{"compound": "CsLiZnO2", "space_group": "P3m1, #156", "method": "DFT (PBEsol)", "formation energy per atom [eV atom⁻¹]": -1.46}
{"compound": "HfRh2Zn", "space_group": "P4/mmm, #123", "method": "r²SCAN+SOC", "calculated E_g [eV]": 0.00}
{"compound": "Bi4P2S3", "space_group": "P-3m1", "method": "DFT-LDA", "bulk modulus B_0 [GPa]": 55}
{"compound": "Mg3SeS2", "space_group": "Cmcm", "method": "r2SCAN meta-GGA", "highest zone-center phonon frequency of the computed cell [1/cm]": 402.7, "MgSe–MgS mixing energy (P63/mmc endmembers as reference) [meV per atom]": 10.13}